Computed values

reaction MnS2(g) + e⁻ → MnS(g) + S⁻(g) by r2SCAN-D4//ωB97X-D3(BJ) (remark: not checked against measurements) => thermochemical onset at 0 K 0.98 eV
PI⁺ formation from gas-phase POI (e⁻ + POI → PI⁺ + O + 2e⁻) by r2SCAN-D4//ωB97X-D3(BJ) (remark: not checked against measurements) => thermochemical onset at 0 K 14.94 eV